Q: What does HISS give for a film, in (010) orientation, of AcLaS4 (about 8 Å thick, orientation given in the ordered crystal's axes, with lutetium in place of the outermost actinium)?
A: The calculated smallest direct gap is 2.702 eV.

Task: estimate the HISS+SOC result for La2InGa(110) (P4/mmm) (8.0 Å thick film).
Answer: work function 3.47 eV

Q: What does HISS give for FePd6Zn5(100) (C2/m) (13.0 Å thick film)?
A: The net moment is 0.33 μB per atom.

Task: estimate the HSE06 hybrid DFT result for Na2CrF4(010) (P2_1/c) (18.7 Å thick film).
Answer: net moment 0.57 μB per atom

Q: What does DFT (PBEsol) give for Mg6Tl3InGa6 (C2)?
A: The volume is 20.9 Å³ per atom.

Task: estimate the r2SCAN meta-GGA result for ScZr2In3 (Cmmm).
Answer: volume 22.0 Å³ per atom

Q: What does MS-PBEl give for zinc replacing aluminum (site 2 of 3) in Y2AgAl8 (Cmmm) (substituted fraction x = 1/24)?
A: The density of states within about 0.4 eV of the Fermi level is 0.321 states/eV per atom.

Task: estimate the DFT (PBEsol) result for niobium replacing vanadium in VNi2Ga (I4/mmm) (substituted fraction x = 1/8).
Answer: substitution energy -0.11 eV

Q: What does DFT-LDA give for a two-dimensional structure of Ni2AsSe2 (P6_3/mmc) (2-layer slab)?
A: The calculated band gap is 0.00 eV.

Q: What does DFT (PBEsol) give for Y5PtAu4(101) (P4/mmm) (10.4 Å thick film)?
A: The work function is 3.64 eV.

Q: What does r2SCAN meta-GGA give for TaNbCo2(010) (P2_1/m) (3.9 Å thick film)?
A: The density of states within about 0.2 eV of the Fermi level is 1.049 states/eV per atom.

Q: What does PBEsol+DMFT give for ScNiAlN(100) (P4/nmm) (5.0 Å thick film)?
A: The largest lasting moment of a d shell in the paramagnet is 0.220 μB, the largest instantaneous moment of a d shell is 1.000 μB and the mass enhancement of the quasiparticles is 1.397.

Q: What does r2SCAN meta-GGA give for a film, in (101) orientation, of BaCo2N2 (thickness ≈ 8 Å, indices referred to the ordered cell)?
A: The work function is 3.35 eV.

Q: What does r²SCAN+rVV10 give for a (11-20) slab of Sr2NH (strontium nitride hydride) (R-3m) (13.2 Å thick film)?
A: The ionization potential is 2.54 eV.

Q: What does DFT-LDA give for HfAu2Zn(110) (Fm-3m) (4.6 Å thick film)?
A: The surface energy is 1.83 J/m².

Q: What does DFT (PBEsol) give for EuHfS3(001) (Pnma) (12.9 Å thick film)?
A: The electron affinity is 4.16 eV.

Q: What does HSE06 hybrid DFT give for selenium replacing arsenic (next to 3 As and 1 Fe) in FeAs4 (C2/m) (substituted fraction x = 1/24)?
A: The substitution energy is 1.05 eV.

Task: estimate the mBEEF result for MgZnS2(010) (Pmc2_1) (13.5 Å thick film).
Answer: ionization potential 6.54 eV

Q: What does r2SCAN meta-GGA give for cadmium replacing lithium in alpha-lithium oxide (2.5% Cd-doped)?
A: The net spin moment of the cell is 1 μB and the largest spin moment on one atom is 0.121 μB.

Q: What does PBEsol+DMFT give for Lu substituting for Ti in AlB2-type TiB2 (P6/mmm) (1 in 8)?
A: The largest lasting moment of a d shell in the paramagnet is 0.043 μB and the largest instantaneous moment of a d shell is 1.548 μB.

Q: What does SCAN+rVV10 give for cadmium replacing lead (8-fold site) in Th5Pb4 (P6_3/mcm) (substituted fraction x = 1/16)?
A: The density of states within about 0.4 eV of the Fermi level is 0.799 states/eV per atom.

Q: What does BEEF-vdW give for neutral silver on the calcium site in CaAgAl6 (P4/mmm) (simulation box of 32 atoms)?
A: The density of states within about 0.4 eV of the Fermi level is 0.308 states/eV per atom.

Task: estimate the r2SCAN meta-GGA result for La12PdAuIn4 (P-62m).
Answer: volume 32.1 Å³ per atom

Q: What does DFT (PBEsol) give for Co2Au10InSn3 (Cm)?
A: The net moment is 0.15 μB per atom.

Task: estimate the OFR2 result for TaAsO5(100) (P4/n) (16.6 Å thick film).
Answer: electron affinity 4.81 eV

Q: What does DFT (PBEsol) give for Y2N(10-11) (R-3m) (8.9 Å thick film)?
A: The surface energy is 1.34 J/m².

Task: estimate the HSE12s result for Zr2CoNi2PdGe3 (Amm2).
Answer: density of states within about 0.4 eV of the Fermi level 0.450 states/eV per atom

Task: estimate the MS1 result for a neutral oxygen self-interstitial in double perovskite Sr2GdRuO6 (simulation box of 40 atoms) (remark: not the ground state; doubtful).
Answer: net spin moment of the cell 26 μB and largest spin moment on one atom 6.825 μB

Task: estimate the DFT (PBEsol) result for Ca substituting for Sr in alpha-Sr2VO4 (I4/mmm) (1 in 10).
Answer: substitution energy 0.05 eV

Task: estimate the DFT (PBEsol) result for Lu substituting for Y in CrB-type YSi (Cmcm) (1 in 16).
Answer: density of states within about 0.4 eV of the Fermi level 0.536 states/eV per atom

Q: What does r2SCAN meta-GGA give for a neutral magnesium vacancy (6-fold site) in Mg2Ge3O8 (P6_3mc) (simulation box of 26 atoms)?
A: The mean outward shift of the defect site's first shell of neighbours is 0.098 Å and the largest shift of a host atom is 0.141 Å.

Q: What does HSE06 hybrid DFT give for HfTi4C5(001) (I4/m) (8.7 Å thick film)?
A: The density of states within about 0.2 eV of the Fermi level is 0.121 states/eV per atom.